Simulation summary

compound & system & theory & remark & result \\
\hline
Pca2_1 HfO2 (001) slab in vacuum (8 cation layers) & polarized along c, with F⁻ adsorbates on the positive surface and fluorine substituted for oxygen on the negative, each at a coverage of 1 per 26 Å² & r²SCAN+rVV10 & the same calculation in HSE06 missed its lab check; the k-mesh can miss a band edge & ionization energy (IE) from the bulk VBM at the face with positive polarization charge 6.85 eV; ionization energy (IE) from the bulk VBM at the face with negative polarization charge 7.62 eV \\
a free-standing (001) film of 8 cation layers cut from monoclinic (P21/c) ZrO2 & in-plane lattice relaxed, with areas as cut, bare & one-shot HSE06 on r²SCAN+rVV10 orbitals and geometries & this method missed its lab check; the k-mesh can miss a band edge & depth of the bulk valence band maximum below the average of the two surface vacuum levels 8.55 eV \\